According to PET-OMat-S (machine-learned potential), GdRu2Si2 in I4/mmm has a formation energy from the elements of -0.87 eV per atom.

At the PBEsol level, CN3NbTa3 in Cm shows a formation energy from the elements of -0.67 eV per atom.

According to PW91, MoNTi in P2_1/c (remark: doubtful: it includes the strain energy of another functional's geometry) has a formation energy from the elements of -0.83 eV per atom.

At the r2SCAN+rVV10 level, ordered AlSe0.5S0.5 in P-6m2 shows a formation energy from the elements of -0.93 eV per atom.

At the PBE level, HLiO10P3Ta in C2 (remark: doubtful: it includes the strain energy of another functional's geometry) shows a formation energy from the elements of -1.95 eV per atom.

At the rev-vdW-DF2 level, BiVAs2Cl2 in P-6m2 (remark: doubtful: it includes the strain energy of another functional's geometry) shows a formation energy from the elements of -0.22 eV per atom.

At the PBE level, GeSb2Se4SnTe in Cm shows a formation energy from the elements of -0.22 eV per atom.

According to PBEsol, stannite-type copper zinc germanium sulfide has a formation energy from the elements of -0.49 eV per atom.

At the PBE level, FeMnO7V2 in C2 shows a formation energy from the elements of -1.97 eV per atom.

As measured, ZrN (fcc metal lattice, Fm-3m) has a formation enthalpy of -365.3 kJ/mol (298 K). According to AM05, zirconium nitride (ZrN) in P-6m2 (remark: doubtful: it includes the strain energy of another functional's geometry) has a formation energy from the elements of -1.65 eV per atom.

According to SevenNet-l3i5+D3(BJ) (machine-learned potential), Ba2O6SnTi in Fm-3m has a formation energy from the elements of -2.76 eV per atom.

At the SevenNet-l3i5 (machine-learned potential) level, Ge2N2O in Cmc2_1 shows a formation energy from the elements of -0.57 eV per atom.

According to r2SCAN+SOC, Ga2PbTe4 in I-4m2 (remark: doubtful: it includes the strain energy of another functional's geometry) has a formation energy from the elements of -0.11 eV per atom.

At the PBE level, a two-dimensional (2D) nanosheet of GeSe4Zn3 shows a formation energy from the elements of -0.12 eV per atom.

According to PBE, Ni3P6Pb2Si3 in I-43m has a formation energy from the elements of -0.08 eV per atom.

In experiments on LiNbO3 (hexagonal, R3c), the formation enthalpy is -1365.2 kJ/mol (298 K). According to revPBE, paraelectric lithium niobate has a formation energy from the elements of -2.47 eV per atom.

According to MACE-MPA-0 (machine-learned potential), Si4Ta5TiZr2 in Cmm2 has a formation energy from the elements of -0.62 eV per atom.

According to PBEsol, Cd2V2O7 in C2/m has a formation energy from the elements of -1.99 eV per atom.

At the PBEsol level, CN2TaW2 in P3m1 shows a formation energy from the elements of -0.58 eV per atom.

According to vdW-DF-cx, Te4TiV in P2/m (remark: doubtful: it includes the strain energy of another functional's geometry) has a formation energy from the elements of -0.49 eV per atom.

According to PBEsol, ordered TaGa0.5Al0.5 in Cmmm (remark: doubtful: it includes the strain energy of another functional's geometry) has a formation energy from the elements of -0.18 eV per atom.

At the PBE level, AgHf2 in I4/mmm (remark: doubtful: it includes the strain energy of another functional's geometry) shows a formation energy from the elements of -0.11 eV per atom.

According to PBE+U, Cr8Fe3MgO16 in P-4m2 has a formation energy from the elements of -2.29 eV per atom.

At the r²SCAN level, ordered Ge0.5Sn0.5O2 in P6_3mc shows a formation energy from the elements of -1.50 eV per atom.